DFT results

SrB2O4 (space group P21/c, #14), share: 50 | PBE0 with 50% exact exchange | energy gap E_g from PBE0 with a mixing parameter of 50%: 11.44 eV